Computed values

| formula | space group | case | functional | remark | result |
|---|---|---|---|---|---|
| Al3 As1 P2 | Imm2 | - | DFT (r2SCAN) | - | hole effective mass m_h* harmonically averaged over directions 0.334 m_0 |
| KLiNb2O6 (potassium lithium niobium oxide) | R3 | with the lattice vectors of LiAgNb2O6 | DFT (PBE) | doubtful | hole effective mass m_h* harmonically averaged over directions 7.649 m_0 |
| In8P3As5 | Pm | - | DFT (r2SCAN) | - | hole effective mass m_h* harmonically averaged over directions 0.076 m_0 |
| Mg4Zn3O7 (magnesium zinc oxide) | R-3m | (0001)-plane biaxial strain: +1.2% | DFT (PBE) | - | hole effective mass m_h* harmonically averaged over directions 1.352 m_0; strain energy 2.935 meV/atom; mean biaxial stress (tension positive) 3.901 GPa |
| KLaHf2O6 | Amm2 | - | DFT (PBE) | - | hole effective mass m_h* harmonically averaged over directions 1.387 m_0 |
| Cd3MgSn2O8 (cadmium magnesium tin oxide) | Pm | - | PW91 | doubtful | hole effective mass m_h* harmonically averaged over directions 3.044 m_0 |
| Ge1 O8 Si3 | P2/m | - | DFT (r2SCAN) | - | hole effective mass m_h* harmonically averaged over directions 1.262 m_0; shear modulus (VRH average) 202.5 GPa; Young's modulus (Voigt–Reuss–Hill average) 494.7 GPa; Poisson's ratio (Voigt–Reuss–Hill average) 0.221; longitudinal acoustic velocity (polycrystalline average) 10.82 km s⁻¹ |
| Sr2SnGeF8 | P4mm | - | r2SCAN+rVV10 | doubtful | hole effective mass m_h* harmonically averaged over directions 3.934 m_0 |
| Li2ZrF6 | P-31m | +1% biaxial strain in the (0001) plane, other dimensions held | DFT (PBEsol) | doubtful | hole effective mass m_h* harmonically averaged over directions 2.167 m_0 |
| SnS (tin sulfide) | - | free-standing 2D crystal, under an in-plane biaxial strain of +0.75% | DFT (r2SCAN) | doubtful: it relaxed to a cell whose proportions differ from the given one's by over 8% | hole effective mass m_h* harmonically averaged over directions 0.921 m_0; strain energy 0.220 meV/atom; average in-plane stress (tensile positive) 0.318 N/m |
| NaH6TeO6F | R3 | - | DFT (r2SCAN) | doubtful | hole effective mass m_h* harmonically averaged over directions 6.364 m_0 |
| LuScO3 (lutetium scandium oxide) | R3m | with the lattice vectors of InScO3 | DFT (PBEsol) | doubtful | hole effective mass m_h* harmonically averaged over directions 0.856 m_0 |
| CuCrO2 (copper chromium oxide) | C2/m | uniaxial strain ε = +2.4% along [001] | DFT (r2SCAN) | doubtful: the k-points may have missed a band edge, or a crossing of bands | hole effective mass m_h* harmonically averaged over directions 2.265 m_0 |
| Ge1 Ru2 Si1 | P21 | - | r2SCAN+rVV10 | doubtful: the gap is so narrow that the bands may be inverted | hole effective mass m_h* harmonically averaged over directions 1.208 m_0 |
| Hf2ZrTiO8 (hafnium zirconium titanium oxide) | P-42m | (001)-plane biaxial strain: -1.5% | DFT (r2SCAN) | - | hole effective mass m_h* harmonically averaged over directions 2.598 m_0 |
| BaCaZr2O6 (barium calcium zirconium oxide) | Cmcm | - | DFT (PBE) | - | hole effective mass m_h* harmonically averaged over directions 2.365 m_0 |